DFT results

Crystal, Symmetry, Case, experimental value, Theory, Remark, Surface energy per unit area [J m-2]
(100) Ga2InN3 surface, "Cmc2_1, No. 36", 5.0 Å thick layer, -, TPSS, doubtful: it includes the strain energy of another functional's geometry, 1.7
(11-20) ordered Zn0.5Hg0.5Te surface, "R3m, No. 160", 4.5 Å thick layer, -, PBEsol+D3(BJ), doubtful: it includes the strain energy of another functional's geometry, 0.4
(11-20) Mg3STe2 surface, "P-3m1, No. 164", 4.0 Å thick layer, -, PET-OMat-S (machine-learned potential), -, 0.3
(10-10) wurtzite MgTe surface, -, 15.8 Å thick layer, -, DFT-PBEsol, -, 0.3
Co2AlSi2, P-3m1, "(0001) surface, 18.5 Å film", -, MACE-MPA-0 (machine-learned potential), -, 1.7
moganite (SiO2), "C2/c, No. 15", "(001) facet, 13.7 Å thick layer", "SiO2 (amorphous, fused silica): mean surface energy = 0.3 J/m² (approximate, solid-vapour)", DFT-PBEsol, -, 2.2
(101) FeMn surface, "P4/mmm, No. 123", 11.9 Å thick layer, -, PET-OMat-S (machine-learned potential), -, 2.5
LiFeO2, I41/amd, "(001) surface, 6.1 Å film", -, CHGNet 0.3.0 (machine-learned potential), -, 0.6